Calculated properties

The ligand transfer F* + In(CH3)3 → CH3* + InF(CH3)2, which hands CH3 to a top Si atom (originally bonded to 3 O and 1 F) on non-crystalline SiO2 with 4.1 F atoms per square nanometre (1.45 nm² cell) was studied in transition-state theory on ωB97M-V//r²SCAN+rVV10 (remark: r2SCAN+rVV10 missed its lab check on barriers; one patch of a glass that a learned potential made; the surface is metastable, as it has a lower form), where its lg(r/s⁻¹) per free surface site at 150 °C, starting from the gas at a pressure of 1 Torr equals -9.3, its lg(r/s⁻¹) per free surface site at 250 °C, starting from the gas at a pressure of 1 Torr equals -7.6, its lg(r/s⁻¹) per free surface site at 350 °C, starting from the gas at a pressure of 1 Torr equals -6.4, its log10 of the first-order rate constant in s⁻¹ for reaction of the adsorbed reactant at 150 °C equals -5.2, its log10 of the first-order rate constant in s⁻¹ for reaction of the adsorbed reactant at 250 °C equals -2.1 and its log10 of the first-order rate constant in s⁻¹ for reaction of the adsorbed reactant at 350 °C equals 0.0.

Within transition-state theory on HSE06-D3(BJ)//r²SCAN+rVV10, the reaction GeH3Cl(g) → GeH3* + Cl* (dissociative adsorption) at the two atoms of one dimer (bare Ge and bare Ge) on 2×1-reconstructed Ge(001), otherwise H-terminated (2.56 nm² cell) (remark: r2SCAN+rVV10 missed its lab check on barriers) is found to have a log rate (base 10, s⁻¹ per free site) with the gas at 1 Torr as the initial state, at 300 °C of 3.4, a log rate (base 10, s⁻¹ per free site) with the gas at 1 Torr as the initial state, at 400 °C of 3.1, a log rate (base 10, s⁻¹ per free site) with the gas at 1 Torr as the initial state, at 500 °C of 3.0, a log₁₀ of the first-order rate constant for reaction from the adsorbed state, in s⁻¹, at 300 °C of 8.1, a log₁₀ of the first-order rate constant for reaction from the adsorbed state, in s⁻¹, at 400 °C of 8.7 and a log₁₀ of the first-order rate constant for reaction from the adsorbed state, in s⁻¹, at 500 °C of 9.2.